Computed values

Task: estimate the an optimally tuned hybrid (PBE-based) result for Ga2SiS in #122.
Answer: optimally tuned αSR 23.7 % and second central moment of the Wannier function used in the tuning procedure 2.48 Å²